Simulation summary

Compound, Space group, Case, Functional, Remark, Result
surface Si vacancy on Si-terminated TiSi₂(111) (C54 structure), -, "ideal cut, with a the shortest axis and c the longest", r2SCAN + transition-state theory with r2SCAN vibrations, "this method missed its lab check on pure metals' adatoms; another, rearranged cut of this plane is lower; the path runs obliquely to this direction", "log10 of the surface-defect hopping diffusivity in cm²/s at 300 °C, parallel to [1̄10] -14.3; base-10 logarithm of the surface mass-transport coefficient δD in cm³ s⁻¹ in the [1̄10] direction at 100 °C, stoichiometric material -36.3; base-10 logarithm of the surface mass-transport coefficient δD in cm³ s⁻¹ in the [1̄10] direction at 300 °C, stoichiometric material -27.6; base-10 logarithm of the surface mass-transport coefficient δD in cm³ s⁻¹ in the [1̄10] direction at 400 °C, stoichiometric material -25.2"
a free-standing (100) film of 6 cation layers cut from monoclinic (P21/c) HfO2, -, "at +1.5% biaxial strain, bare", r2SCAN+rVV10, not checked against measurements, "surface energy γ (mean of both faces, relative to the equally strained crystal) 2.14 J/m²; energy relative to the unstrained bulk monoclinic (P21/c) phase 643.3 meV per cation; E_rel of the parent bulk at equal strain (ref. unstrained bulk m-phase, P21/c) 20.1 meV per cation; absolute vacuum-level difference between the two surfaces 0.00 eV"
InGaZnO4, P2/m, "interstitial N, with its cations ordered, net spin 0 μB at charge +3 and 1 μB at charge +2", HSE06 + one-dimensional multiphonon theory, "an unsure charge correction; from an extrapolated curve; other routes probably dominate; depends on where the coupling is taken; such values missed their lab check badly, and real capture can be far faster", "electron capture cross section by direct multiphonon emission at 300 K for the defect in charge state +3 5.8e-17 cm²; electron capture cross section by direct multiphonon emission at 150 K for the defect in charge state +3 6.7e-17 cm²; electron capture cross section by direct multiphonon emission at 450 K for the defect in charge state +3 5.4e-17 cm²; nonradiative electron capture coefficient at 300 K, direct multiphonon emission, for a center initially in charge state +3 1.4e-09 cm³/s; activation energy of the electron capture cross-section near 300 K, charge state +3 0.00 eV"
P substituting for Sc at the Σ3 (112)[1-10] symmetric tilt grain boundary in L12 Al3Sc, -, "substituting on the most compressed Sc site, one solute atom per 1.64 nm²", r²SCAN, not checked against measurements; the solute relaxes over 1 Å off that site, segregation energy relative to a substitutional site in bulk Al₃Sc (negative = favorable segregation) -1.05 eV
gaseous [Sc(SiMe3)3]2, -, -, PBE0-D3(BJ), -, molecular dipole moment 0.07 D; HOMO eigenvalue -5.26 eV; calculated frontier orbital energy gap 3.53 eV; zero-point correction 1755.1 kJ mol⁻¹; standard molar entropy at 298 K 1142 J/(mol K); harmonic wavenumber of the most intense infrared absorption 852 cm-1
SiH₄_ad on the Si termination of tetragonal MoSi₂(112) already bearing O adatoms at an areal density of 12.1 nm⁻², -, slab area 1.24 × 10⁻¹⁴ cm² per cell, rev-vdW-DF2, this method missed its lab check on clean surfaces; the surface itself rearranges; the layer has a lower arrangement that the search missed; may include a further rebuilding of the surface, binding energy to the surface (negative if bound) -0.42 eV
atomic N adlayer on Co/Si-terminated CoSi₂(110), -, slab area 1.21 × 10⁻¹⁴ cm² per cell, RPBE//rev-vdW-DF2, not checked against measurements; the surface itself rearranges; lies above a mixture of thinner and denser layers in rev-vdW-DF2, "E_form per adsorbate (mean, 7.4 nm⁻², N₂(g) reference) 0.06 eV"
Al (aluminium), #225, "Se substituting for Al at an intrinsic stacking fault (ISF) on (111), ΔE = E(site) − E(bulk site)", r2SCAN (VASP), not checked against measurements; a lower structure may be missing, "site energy ΔE in a hexagonal (ABA) stacking environment, 1.2 Å from the central plane of the planar defect -0.148 eV; site energy at 3.5 Å from the fault center (cubic stacking) -0.036 eV; site energy at 5.8 Å from the fault center (cubic stacking) -0.022 eV; site energy at 10.4 Å from the fault center (cubic stacking) 0.020 eV"